Calculated properties

When a substitutional chlorine impurity at the carbon site neighboring a carbon monovacancy in 4H-SiC (at two h-type C lattice sites, spin moment 0 μB in the +1 charge state and 1 μB in the 0 charge state) is calculated with hybrid DFT (HSE06), the trap level E<sub>t</sub> − E<sub>v</sub> (+1/0) is 2.55 eV and the trap depth E<sub>c</sub> − E<sub>t</sub> (+1/0) is 0.59 eV.

We ran hybrid DFT (HSE06) on C on Si's site next to interstitial Cu in diamond cubic Si (Fd-3m) (net spin 1 μB at charge 0 and 0 μB at charge -1, in a metastable form at charge 0) (remark: one charge is never the lowest (negative U); the pair isn't bound at some charges) and found that its trap level E<sub>t</sub> − E<sub>v</sub> (0/-1) is 0.65 eV and its trap depth E<sub>c</sub> − E<sub>t</sub> (0/-1) is 0.49 eV.

When Mo on Be's site in wurtzite BeO (P63mc) is calculated with r²SCAN with HSE06 band edges (remark: less sure for a partly filled d or f shell; an unsure finite-size correction; the host's gap may be too narrow), the trap level E<sub>t</sub> − E<sub>v</sub> (+3/+2) is 1.48 eV, the trap depth E<sub>c</sub> − E<sub>t</sub> (+3/+2) is 8.09 eV, the trap level E<sub>t</sub> − E<sub>v</sub> (+2/+1) is 4.17 eV and the trap depth E<sub>c</sub> − E<sub>t</sub> (+2/+1) is 5.39 eV.

We ran r²SCAN with HSE06 band edges + a polaron self-interaction correction on a substitutional palladium impurity at the indium site in bixbyite In<sub>2</sub>O<sub>3</sub> (substitutional site 8a, coordination number 6 with O ligands, mean bond length at the site 2.18 Å) (remark: less sure for a partly filled d or f shell; the host's gap may be too narrow) and found that its trap level E<sub>t</sub> − E<sub>v</sub> (+1/0) is 2.02 eV and its trap depth E<sub>c</sub> − E<sub>t</sub> (+1/0) is 0.58 eV.

When Sb on B's site in cubic BAs (F-43m) is calculated with r²SCAN with HSE06 band edges, the trap level E<sub>t</sub> − E<sub>v</sub> (+1/0) is 1.41 eV and the trap depth E<sub>c</sub> − E<sub>t</sub> (+1/0) is 0.42 eV.

When a substitutional nitrogen impurity at the oxygen site neighboring an indium monovacancy in InGaZnO<sub>4</sub> (P2/m) (cation-ordered structure, lowest-energy configuration for each charge state) is calculated with DFT (r2SCAN) (remark: its two charges lie on unlike sites or axes; not checked against measurements), the trap level E<sub>t</sub> − E<sub>v</sub> (+1/0) is 1.23 eV, the pressure coefficient of the energy separation from the VBM up to the (+1/0) level is 2 meV/GPa and the pressure derivative of the (+1/0) level depth below the conduction-band minimum is 17 meV/GPa.

We ran DD-r²SCAN on substitutional gold in C (Fd-3m) (charge-state-specific ground-state geometry) (remark: the spin is unsure) and found that its trap level E<sub>t</sub> − E<sub>v</sub> (0/-1) is 3.69 eV, its pressure coefficient of the energy separation from the VBM up to the (0/-1) level is 4 meV/GPa and its pressure derivative of the (0/-1) level depth below the conduction-band minimum is 2 meV/GPa.

We ran hybrid DFT (HSE06) on a substitutional rhodium impurity at the zirconium site in m-ZrO<sub>2</sub> (charge-state-specific ground-state geometry) (remark: not checked against measurements) and found that its trap level E<sub>t</sub> − E<sub>v</sub> (0/-1) is 1.81 eV, its pressure coefficient of the energy separation from the VBM up to the (0/-1) level is 7 meV/GPa and its pressure derivative of the (0/-1) level depth below the conduction-band minimum is -10 meV/GPa.